Simulation summary

Within r²SCAN, SrZn2Ti2O7 in Imm2 is found to have a distance to the next valence band of 0.52 eV.
Within r²SCAN, CaSiN2 (calcium silicon nitride) in I-42d is found to have a distance to the next valence band of 0.00 eV.
Within r²SCAN, ordered CuAlTe0.5S1.5 in C2 is found to have a distance to the next valence band of 0.08 eV.
Within r²SCAN, Ca2TeF2 in I4/mmm is found to have a distance to the next valence band of 1.68 eV.
Cs5ClF4 in C2/m was studied in r²SCAN+rVV10, where its distance to the next valence band equals 0.02 eV.
Within r²SCAN+rVV10, TlThTe2Br in P21/m is found to have a distance to the next valence band of 0.09 eV.
Within r²SCAN+rVV10, C6H4Ag2N2O5 in P21/c is found to have a distance to the next valence band of 0.00 eV.
PbSbF7 in P-1 was studied in r²SCAN+rVV10, where its distance to the next valence band equals 0.56 eV.